Calculated properties

When the band of the bend of OH bonded to Hf and Si (one mode per cell) at the reacting site after the step O-HfCl3* + iPrOH → O-HfCl2(OiPr)* + HCl (earlier: HfCl4 binds at O-H and loses Cl as HCl) on α-cristobalite SiO2(101) with 4.9 single silanols per nm² (1.6 nm² cell) is calculated with GGA-PBEsol (remark: such values missed their lab check in r2SCAN+rVV10; another conformer than in r2SCAN+rVV10; the product may have lower forms), the wave number (harmonic) is 1125 1/cm.

When substitutional Si on the Hf site paired with substitutional C on the O site (SiHf–CO) in monoclinic HfO2 (P21/c) (on the O site with 4 Hf neighbours at a mean 2.20 Å, net spin 0 μB at charge 0 and 1 μB at charge -1) is calculated with HISS (remark: it has rearranged away from the named sites; one charge is never the lowest (negative U); a lower electronic state was found; one vibration describes it poorly; from an extrapolated curve; such barriers missed their lab check, and real ones can be far lower), the ΔE_b for electron capture, q = 0 (classical, from potential energy curves along the configuration coordinate) is 0.03 eV and the Marcus activation energy for electron capture by the defect in charge state 0 is 0.00 eV.